According to HSE06, Ag substituting for Ru in hcp Ru in P63/mmc (6.25% Ag) has a density of electronic states g(E) within roughly 0.4 eV on either side of the Fermi level of 0.726 states/eV per atom.
According to r²SCAN+SOC, Sr2Pt2In in C2/c, No. 15 (remark: doubtful: it includes the strain energy of another functional's geometry) has a formation energy of -0.88 eV per atom.
According to r2SCAN, ZrCuGa in F-43m, No. 216 has a length of lattice vector a of 5.956 Å.
At the r2SCAN level, a (100)-oriented surface of TaSiP in P4/nmm, No. 129 (5.1 Å thin film) shows a vacuum work function of 4.85 eV.
According to MACE-MPA-0 (machine-learned potential), Ba2CaMg3 in P4/mmm has a bulk elastic modulus of 18 GPa.
At the SevenNet-0 (machine-learned potential) level, a (101)-oriented surface of Sc2ZrCo3 in P4/mmm, No. 123 (11.8 Å thin film) shows a surface energy of 1.83 J/m^2.
According to PET-MAD-S 1.6 (machine-learned potential), AuAl in I4/mcm, No. 140 has a formation energy of -0.29 eV per atom. In the lab, AuAl (phase not stated) shows a formation enthalpy of -18.5 kcal/mol (298 K).
At the PBEsol level, zinc incorporated on the cadmium sublattice (next to 4 Te) in Cd3Hg2STe4 in P1, No. 1 (1 out of 9) shows a ΔE_sub of -0.06 eV.
At the vdW-DF-C09 level, a (11-20)-oriented surface of MgLaNi2Ga2 in P-3m1, No. 164 (6.3 Å thin film) (remark: doubtful: it includes the strain energy of another functional's geometry) shows a surface energy of 1.60 J/m^2.
According to PBEsol, a (010)-oriented surface of RuIrCo4 in Amm2, No. 38 (7.8 Å thin film) has a density of electronic states g(E) within roughly 0.2 eV on either side of the Fermi level of 1.294 states/eV per atom, a degree of spin polarisation around E_F of -38.57 % and a maximum spin magnetic moment on a single atom of 1.876 μB.
At the HSE06 level, a neutral native cesium interstitial in Cs2MgCdP2 in P-4m2, No. 115 (cell size N_atoms = 24) shows a calculated widest DOS gap near the Fermi level E_F of 1.681 eV and a calculated gap between the highest occupied and lowest unoccupied levels of 0.000 eV.
According to r2SCAN, chlorine incorporated on the nitrogen sublattice in V3Ga2N in P4_132, No. 213 (1 out of 4) has a length of lattice vector a of 6.667 Å, a ⟨d_NN⟩ (dopant site, 6-fold coordination) of 2.294 Å and a relative change in mean atomic volume of 5.110 %.